Computed values

Ti3CoPt2Si3 (P3m1), +2% biaxial strain in the (0001) plane / r²SCAN / volume per atom 17 Å³/atom
Mn3Fe2Ni2 (Imm2, orthorhombic) / PBEsol+DMFT / calculated E_gap 0.0 eV
Hf5Al2N3 (R-3m, rhombohedral) / PET-OMat-S (machine-learned potential) / volume per atom 15 Å³/atom
Be2Zn3S3Te2 (R3m, rhombohedral) / HLE16 / calculated E_g^dir 1.673 eV